crystal, case, theory, remark, stable charge state q at E_F = E_V (amorphous In3GaZn2O8) [e], stable charge state with the Fermi level at the conduction band minimum of a-In3GaZn2O8 [e]
O_i point defect near the interface of a-HfO2 on a-In3GaZn2O8, "1.8 Å into the amorphous In3GaZn2O8 from interface 1, bonded to 1 Hf + 1 O at charge +2, bonded to 1 Hf + 2 Zn at charge -2", HISS, one site in one model; shallow levels aren't counted; its depth differs with its charge, 2, -2
O vacancy with 2 added H atoms near the amorphous Al2O3/amorphous In3GaZn2O8 interface, 5.2 Å into the amorphous Al2O3 from interface 1, HSE06 hybrid DFT, one site in one model; shallow levels aren't counted; the passivant doesn't stay bonded at the defect, 4, 2